AbA AbA-stacked bilayer of MoSSe (S-Mo-Se from the bottom) over MoSSe (Se-Mo-S from the bottom), at 1 GPa vertical pressure, sites listed from the bottom up, capitals for anions by HSE06-D3(BJ) on r²SCAN+rVV10 geometries (remark: not checked against measurements; sensitive to the layer spacing, which this method didn't relax) -> enthalpy relative to AbA BcB stacking 161.89 meV per unit cell